crystal; space group; method; result
K2B2Se7; C2/c; r²SCAN+rVV10; energy separation ΔE to the next valence band 0.12 eV
K₂CoO₂; P2₁/c; r²SCAN+U; "per-atom electron population of the occupied K(3p) states 5.9; occupied K 3p band center relative to the valence band maximum -13.08 eV; per-atom electron population of the occupied Co(3d) states 7.2; occupied Co 3d band center relative to the valence band maximum -2.94 eV; per-atom electron population of the occupied O(2p) states 5.2; occupied O 2p band center relative to the valence band maximum -2.06 eV"
Hf6CoAl2; P-62m; DFT (r2SCAN); "Hf 5d partial density of states at the Fermi level per eV per Hf atom 1.11; Co 3d partial density of states at the Fermi level per eV per Co atom 0.70; Al 3p partial density of states at the Fermi level per eV per Al atom 0.30"
PdAlF₆; P1̄; DFT (r2SCAN); "average Bader charge of Pd 1.71 e; average Bader charge of Al 2.64 e; average Bader charge of F -0.73 e"